Calculated properties

## Ta2La5O12 in C2/m, #12, (11-1) surface
r²SCAN results
surface energy per unit area: 0.95 J/m2

## Y2Hf2N3 in C2/m, (001) surface
r²SCAN results
surface energy per unit area: 1.80 J/m2

## SnTi15Sr8Ba8O48 in Imm2, #44, (001) surface
r²SCAN results
surface energy per unit area: 1.07 J/m2

## cesium hydrosulfide (CsSH) in P2_1/m, #11, (001) surface
r²SCAN+rVV10 results
surface energy per unit area: 0.15 J/m2